Simulation summary

Se(N) in tetragonal TaMoN (P4/nmm, tetragonal) (with 25% selenium) was studied in HSE06, where its electronic DOS in a window of about ±0.4 eV centered on the Fermi energy equals 0.189 states/eV per atom.

A (11-20) film of Gd2O3 (about 7 Å thick, with Ga for the outermost Gd) was studied in HSE06, where its maximum local spin moment equals 6.843 Bohr magnetons.

the cubic francium astatide (110) surface (Pm-3m, cubic) (t_film = 6.6 Å) was studied in HSE06, where its surface energy γ equals 0.10 J/m^2.

the trigonal SrMg2F6 (11-20) surface (P-31m, trigonal) (t_film = 5.2 Å) was studied in PBEsol, where its calculated energy band gap equals 6.32 eV.

Co substituting for Be in zinc-blende BeS (F-43m) (1 in 27) was studied in WC, where its total magnetic moment per cell equals 3 Bohr magnetons and its maximum local spin moment equals 2.078 Bohr magnetons.

N(i)× in orthorhombic Hf3GaN (Cmcm, orthorhombic) (cell size N_atoms = 30) was studied in r2SCAN, where its electronic DOS in a window of about ±0.4 eV centered on the Fermi energy equals 0.421 states/eV per atom.

monoclinic Ag3Al (C2/c, monoclinic) was studied in HSE06, where its electronic DOS in a window of about ±0.4 eV centered on the Fermi energy equals 0.247 states/eV per atom.

Within HSE06, Mn(Cu) (site 2 of 2) in hexagonal Y2Cu2Te (P-6m2, hexagonal) (with 5.56% manganese) (remark: doubtful) is found to have a total magnetic moment per cell of 6.892 Bohr magnetons.

the tetragonal MnFe4 (001) surface (I4/mmm, tetragonal) (t_film = 7.0 Å) was studied in PBEsol, where its total magnetic moment per atom equals 2.26 μ_B/atom.

the rhombohedral Ba2Rh2Zn (11-20) surface (R-3m, rhombohedral) (t_film = 8.9 Å) was studied in LDA (remark: doubtful: it includes the strain energy of another functional's geometry), where its surface energy γ equals 0.98 J/m^2.

the rhombohedral Ca2LaAg2Ge2 (11-20) surface (R-3m, rhombohedral) (t_film = 11.4 Å) was studied in vdW-DF3-opt2 (remark: doubtful: it includes the strain energy of another functional's geometry), where its surface energy γ equals 1.02 J/m^2.

Within HSE06, I(Br) (site 1 of 8) in triclinic RbBr4 (P1, triclinic) (1/24 substitution) is found to have a substitutional energy of 0.24 eV.